Simulation summary

Calculations on neutral V_Sc in tetragonal Sc2TiPt9 (P4/mmm, #123) (supercell of 24 atoms) with r2SCAN yield a mean outward shift of the defect site's first shell of neighbours of -0.038 Å and a largest shift of a host atom of 0.131 Å. With r2SCAN, we obtain for Ru_Nb in tetragonal KNaLaNbO5 (P4/nmm, #129) (substitution level 1/4) a lattice constant a of 5.799 Å, a lattice constant c of 8.217 Å, a mean distance from the doped site to its 5 nearest neighbours of 1.914 Å and a change in volume per atom of -0.553 %. With PET-OMAD-S (machine-learned potential), we obtain for hexagonal TaIrRh (P63/mmc, #194) a formation energy of -0.58 eV per atom. With HSE06, we obtain for the (001) surface plane of orthorhombic magnesium tetraboride (MgB4) (Pnma, #62) (slab thickness = 7.4 Å) a calculated band gap of 0.26 eV. With r2SCAN, we obtain for neutral V_O (site 3 of 4) in tetragonal Ba3ZrTa2O9 (P4/mmm, #123) (30-atom cell, chemical potentials of the pure elements) a formation energy of 7.14 eV. With MACE-MPA-0 (machine-learned potential), we obtain for rhombohedral LiCrCoIO6 (R3, #146) (remark: doubtful: it relaxed to a cell whose proportions differ from the given one's by over 8%) an elastic constant C44 of 20.46 GPa, a highest zone-centre vibration of the computed cell of 561.2 cm⁻¹, an energy of mixing from LiCo2IO6 and LiCr2IO6 in the R3 structure of 7.429 meV/atom, a Poisson's ratio (Hill average) of 0.317, a longitudinal speed of sound in a polycrystal of 5.275 km/s and a transverse speed of sound in a polycrystal of 2.731 km/s. Calculations on tetragonal VCr8 (I4/mmm, #139) with optB86b-vdW yield a density of states within about 0.4 eV of the Fermi level of 0.687 states/eV per atom. With r2SCAN, we obtain for Al_Ni in rhombohedral Sr3NiIrO6 (R-3c, #167) (substitution level 1/4) a lattice constant a of 9.571 Å, a lattice constant c of 11.10 Å, a mean distance from the doped site to its 6 nearest neighbours of 1.994 Å and a change in volume per atom of -0.538 %.